DFT results

LiHoS2 (R-3m)
functional: r2SCAN+rVV10
formation energy: -2.15 eV/atom

rhombohedral Eu$_4$CaN$_3$ (No. 166)
functional: r2SCAN+U
energy of the trivalent state above the divalent one: 0.19 eV per ion
shrinkage in volume from the divalent to the trivalent state: 9.5 %

BaMo6Se6S2 (R-3)
functional: PBE
magnetic moment: 0.00 μB/atom

tetragonal Mn$_2$RbAsPo (No. 129)
functional: r2SCAN
theoretical band gap: 0.00 eV

ScNbF6 (Fm-3m)
functional: r2SCAN
magnetic moment: 0.00 μB/atom

rhombohedral BaSbO$_3$ (No. 148)
functional: r2SCAN
electronic permittivity by r2SCAN: 5.97

orthorhombic Zr$_4$Ba$_3$O$_{11}$ (No. 65)
functional: r2SCAN
density: 5.99 g/cm³
energy above competing phases: 42 meV/atom
cohesive energy: 6.92 eV/atom

orthorhombic SrCs$_2$Br$_4$ (No. 55)
functional: r2SCAN+rVV10
magnetic moment: 0.00 μB/atom

tetragonal Co$_2$YP$_2$ (No. 139)
functional: r2SCAN
largest atomic moment: 0.85 μB
magnetisation: 0.00 T
size of the spin polarisation at Fermi level: 0.0 %
lead of parallel spins over the best other order: -1.1 meV per magnetic atom

trigonal RhCaLiCl$_6$ (No. 163), compare: mixture
functional: PBE against the same mixture
energy in PBE above the mixture of its competing phases: 49 meV per atom

trigonal AcLuCl$_6$ (No. 149)
functional: r2SCAN+rVV10
magnetic moment: 0.00 μB/atom

monoclinic FeCrO$_7$P (No. 4)
functional: r2SCAN+U
formation energy: -1.92 eV/atom

NaNO2 (Imm2)
functional: DD-r2SCANH
excess of the least direct gap over the band gap by DD-r2SCANH: 0.21 eV

EuP2O3N2 (C2)
functional: r2SCAN+U, with Eu²⁺ and U = 5 eV
band gap with the 4f electrons by r2SCAN+U: 3.86 eV

monoclinic NbSm$_6$Na$_9$O$_{16}$ (No. 10)
functional: HSE06
remark: 4f levels left out
theoretical least direct gap: 5.32 eV

monoclinic Si$_2$P$_2$Se (No. 9)
functional: HSE06
theoretical least direct gap: 1.89 eV